Simulation summary

Crystal & Symmetry & System & Functional & Volume [Å³ per atom] \\
\hline
Mg$_{3}$MoN$_{4}$ & Pmn2$_{1}$, No. 31 & -0.75% isotropic strain within the (010) plane & hybrid DFT (HSE06) & 12.6 \\